Simulation summary

O migration by the vacancy mechanism in TiO2 (anatase, charge +2) was studied in CCSD(T) embedded in RPA+ (remark: It builds on HSE06, in which r2SCAN's saddle lies below its minimum, so those structures may not suit this method either; not checked against measurements), where its migration barrier for a nearest-neighbor hop of 2.46 Å equals 0.08 eV. Within r2SCAN, Zr(i) migration in Si (diamond-cubic, q=+1, unpaired electrons: 3) (remark: If the spin changes on the way, to 1 unpaired electrons, the barrier in r2SCAN could be as low as 2.15 eV; If the spin changes on the way, to 1 unpaired electrons, the barrier in HSE06 could be as low as 2.20 eV) is found to have a three-dimensional diffusion barrier of 2.52 eV. Vacancy-mediated oxygen self-diffusion in YOF (rhombohedral, q=+2) was studied in RPA+ on HSE06's orbitals (remark: not checked against measurements), where its migration barrier for a nearest-neighbor hop of 2.78 Å equals 0.88 eV. As(i) migration in HfO2 (monoclinic, q=+3) was studied in RPA+ on HSE06's orbitals (remark: this method missed its lab check), where its energy barrier to migration along [1 0 1] equals 3.47 eV.